With LDA, we obtain for Ruddlesden-Popper Ca5Hf4O13 (stress-free, space group Cmc21, the ideal Ruddlesden-Popper cell's axes a ≤ b) (remark: not checked against measurements) a mean bond angle at the anions that join octahedra of 145.3 degrees and a largest deviation of a cell angle from 90° of 1.9 degrees.